Calculated properties

crystal & space group & case & functional & remark & result & measured \\
\hline
orthorhombic KBa5Hf5NbO18 & Pmmm, #47 & - & r2SCAN, of the electrons alone, at long wavelengths & - & refractive index anisotropy (Δn) 0.006; refractive index n 2.103 & - \\
triclinic Cs3CuO3 & P-1, #2 & - & r2SCAN+U & - & calculated smallest valence-to-conduction band separation at the same k-point 1.35 eV & - \\
stoiberite (Cu5V2O10) & - & - & HSE06, on the structure from r2SCAN+U, of the electrons alone, at long wavelengths & - & refractive index anisotropy (Δn) 0.142; refractive index n 2.143 & - \\
SrIrO3 & Cmcm & - & DFT (r2SCAN) & - & V/N 12 Å3/atom & - \\
trigonal Nb2CS2 & P3m1, #156 & - & HSE06+D3 & - & calculated band gap 0.0 eV & Nb2CS2 (MXene): band gap = 0 eV (a metal, no gap) \\
hexagonal NaReN2 & P63/mmc, #194 & temperature: 300 & hybrid DFT (HSE06) & - & HSE06 κph(300 K) along the crystallographic c axis from the Peierls–Boltzmann equation 8.43 W/(m·K) & - \\
tetragonal ZnBeS2 & I-42d, #122 & - & r2SCAN+rVV10 & - & enthalpy of formation -1.1 eV per atom & - \\
tetragonal ZnGa2HfN4 & I-42m, #121 & temperature: 300 & Boltzmann equation in r2SCAN & - & isotropic average of the lattice thermal conductivity at 300 K at the r2SCAN level 44.8 W/(m·K); worst-direction phonon thermal conductivity kph at 300 K (Boltzmann transport, r2SCAN) 41.78 W/(m·K); ratio of largest to smallest principal lattice thermal conductivity at 300 K from the phonon Boltzmann equation at the r²SCAN level 1.11; mean fractional phonon linewidth at T = 300 K from r²SCAN Boltzmann transport calculations 0.39 %; relative coherence contribution to the lattice thermal conductivity at 300 K (BTE, r2SCAN) 0.28 % & - \\
tetragonal K2ZnSnSe4 & P4/nbm, #125 & - & DFT (r2SCAN) & - & mass density 4.36 g/cc; energy above the convex hull of competing phases 0 meV/atom; cohesive energy of the solid 3.07 eV per atom & - \\
BaLa7Y7HfO24 & P1 & - & r2SCAN, of the electrons alone, at long wavelengths & - & refractive index n 2.061; refractive index anisotropy (Δn) 0.052 & - \\
Nb4SiBi2 & I4/mcm & - & r2SCAN+rVV10 & - & net spin moment 0.0 μB/atom & - \\
monoclinic Ru2AlP & P21, #4 & temperature: 300 & hybrid DFT (HSE06) & - & HSE06 κph(300 K) along the crystallographic c axis from the Peierls–Boltzmann equation 13.62 W/(m·K); relative increase in HSE06 κph at T = 300 K with all elements monoisotopic 3.5 % & - \\
tetragonal HfTa2O6 & P42/mnm, #136 & (210) surface plane & DFT (r2SCAN) & may be polar & surface energy 1.3 J/m2 & - \\
cubic magnesium antimonide & P213, #198 & temperature: 300, bands: hse06, carriers: electrons, doping: 19 & AMSET without the carriers' screening of phonons (r2SCAN's bands fitted to HSE06's, with spin-orbit coupling) & - & thermoelectric power from AMSET for 10¹⁹ electrons/cm³ at 300 K -428 μV/K; n-type PF_max at 300 K calculated with AMSET 32.7 μW/(cm K²); n-type PF_max at 300 K (AMSET, best axis) 32.7 μW/(cm K²); n-type power factor anisotropy at 300 K (AMSET, best-axis peak over worst-axis value at the same doping) 1.0; peak dimensionless figure of merit for electron carriers at 300 K with an assumed phonon thermal conductivity κph 0.70 & - \\
Ag3Sn & I4/mmm & - & r2SCAN+rVV10 & - & net spin moment 0.0 μB/atom & - \\
ScGeSb & P4/nmm & - & r2SCAN+rVV10 & - & bulk elastic modulus 85 GPa & - \\